Calculated properties

Task: estimate the rVV10 result for Pt2Te2Se5S3 (P1).
Answer: mean nearest-neighbour (NN) distance of sulfur for a coordination number of 2 2.506 Å

Q: What does DFT (r2SCAN) give for a neutral La-site vacancy (next to 1 Ge, 3 Se and 2 Si) in La6SiGe2Se3 (C2/m) (supercell size: 36 atoms)?
A: The mean outward relaxation of the nearest neighbours around the defect is 0.090 Å and the greatest distance moved by any host atom is 0.162 Å.

Q: What does hybrid DFT (HSE06) give for the (10-10) surface of ScGaN2 (R-3m) (5.4 Å film)?
A: The E_surf is 1.55 J m⁻².

Q: What does DFT (PBEsol) give for the Al(110) surface (I4/mmm) (10.0 Å thick)?
A: The E_surf is 1.08 J m⁻².
In the lab, Al (Fm-3m) shows a mean surface energy of 1.14 J/m² (in ultra high vacuum or helium).

Task: estimate the EV93 result for a neutral Br-on-S antisite defect (3-fold site) in MgMnBi2S4Br2 (C2/m) (supercell size: 30 atoms) (remark: not the ground state; doubtful: the moment doesn't fit the electron count, so bands are partly filled on this k-mesh).
Answer: total magnetization of the cell 15 μB and maximum atom-resolved spin moment 4.362 μB

Task: estimate the DFT (r2SCAN) result for MgGeAs2 (I-42d).
Answer: lattice parameter along the a axis 5.966 Å and unit-cell edge length c 11.09 Å

Q: What does DFT (PBEsol) give for Co substituting for Ir in IrRh7 (Fm-3m) (1 in 4)?
A: The substitutional energy is 0.25 eV.

Q: What does DFT-LDA give for Ni3Sn2 (R-3m)?
A: The density of states N(E) averaged over approximately EF ± 0.2 eV is 0.590 states/eV per atom.